Calculated properties

Task: estimate the HSE06 hybrid DFT result for TiReSeTe3 (P3m1, trigonal) (remark: doubtful).
Answer: total magnetic moment per atom 0.02 Bohr magnetons per atom

Q: What does HSE06 hybrid DFT give for BaZn3O4 (Cmmm, orthorhombic)?
A: The theoretical Eg^dir is 1.810 eV.

Task: estimate the PET-OMat-S (machine-learned potential) result for Mg2Ni3In (R-3m).
Answer: Voigt–Reuss–Hill shear modulus 44.43 GPa, E_Hill 116.1 GPa, c11 154.9 GPa, c12 62.77 GPa, c13 73.56 GPa and c33 175.6 GPa

Task: estimate the r2SCAN+SOC result for Ca4IrRh3Ag2 (Cm, monoclinic).
Answer: average volume per atom 21.1 A^3/atom

Task: estimate the r2SCAN meta-GGA result for PdCo8 (I4/mmm, tetragonal) ((001) plane strained biaxially by +1%) (remark: without LO-TO splitting).
Answer: highest optical phonon frequency at Γ 264 1/cm

Task: estimate the MACE-MPA-0 (machine-learned potential) result for In4As2NP (Cm, monoclinic) (uniaxial strain ε = +2% along [001]).
Answer: strain energy per atom 2.135 meV per atom and axial stress under uniaxial loading (tensile positive) 1.402 GPa

Task: estimate the DFT-LDA result for CdScSe2 (P4/mmm, tetragonal).
Answer: E_form -1.05 eV atom⁻¹

Q: What does GGA-PBEsol give for ZnIn2 (Cmmm, orthorhombic) (using the MgIn2 cell parameters)?
A: The electronic DOS in a window of about ±0.2 eV centered on the Fermi energy is 0.428 states/eV per atom, the ħω_p (directional average) is 10.07 eV and the direction-averaged ρλ is 7.061 10⁻¹⁶ Ω m².

Q: What does PET-OMAD-S (machine-learned potential) give for Ag4Pt2GaSi (P-6m2, hexagonal) (remark: without LO-TO splitting)?
A: The highest optical phonon frequency at Γ is 297 1/cm.

Q: What does GGA-PBEsol give for In2Ga3P2Bi3 (R3m)?
A: The average volume per atom is 29.0 A^3/atom.

Task: estimate the rVV10 result for GaSCl (P2_1/m, monoclinic) (using the AlSCl cell parameters) (remark: without LO-TO splitting).
Answer: highest optical phonon frequency at Γ 415 1/cm

Task: estimate the SevenNet-0 (machine-learned potential) result for Re3MoSe2Te6 (P3m1, trigonal) (remark: doubtful: it includes the strain energy of another functional's geometry).
Answer: E_form -0.08 eV atom⁻¹

Q: What does r2SCAN+SOC give for FeCoNi2 (P4/mmm, tetragonal) ((001) plane strained biaxially by +2%)?
A: The electronic DOS in a window of about ±0.2 eV centered on the Fermi energy is 0.595 states/eV per atom, the highest spin magnetic moment among all atomic sites is 3.043 μB and the maximum on-site orbital magnetic moment (absolute value) is 0.072 μB.

Q: What does rev-vdW-DF2 give for MoRu3Si2 (P4/mmm, tetragonal) (remark: doubtful: it includes the strain energy of another functional's geometry)?
A: The E_form is -0.41 eV atom⁻¹.

Task: estimate the HSE06 hybrid DFT result for Cu3NiAl8 (Pm-3m).
Answer: bulk modulus K 103 GPa

Task: estimate the r2SCAN meta-GGA result for ZrTiIr (Imma, orthorhombic).
Answer: electron-phonon resistivity at 300 K 35.7 μΩ-cm

Q: What does r2SCAN meta-GGA give for InGa4AlN6 (P3m1, trigonal)?
A: The E_form is -0.67 eV atom⁻¹.

Task: estimate the HISS result for ScCu2O4 (I41/a).
Answer: total magnetic moment per atom 0.14 Bohr magnetons per atom

Task: estimate the r2SCAN+D3(BJ) result for TiAs2O6F2 (P-3m1, trigonal).
Answer: average volume per atom 13.8 A^3/atom

Task: estimate the RPA@r2SCAN result for ScAl2N3 (Immm, orthorhombic).
Answer: E_form -1.56 eV atom⁻¹

Task: estimate the GGA-PBEsol result for Rb3BAs2 (C2/c) (at 4.5 GPa) (remark: without LO-TO splitting).
Answer: highest optical phonon frequency at Γ 1034 1/cm

Q: What does DFT-LDA give for NiAsS4 (C2/m, monoclinic)?
A: The bulk modulus K is 51 GPa.

Task: estimate the HSE06+D3 result for WCl6 (tungsten(VI) chloride) (R-3, rhombohedral) (pressurized to 8 GPa).
Answer: theoretical electronic band gap 2.08 eV

Task: estimate the GGA-PBEsol result for K4NaLi3S2Se2 (Fmm2).
Answer: S-wave velocity of the polycrystalline material 2.507 km s⁻¹ and Debye temperature from elastic wave velocities 289.2 K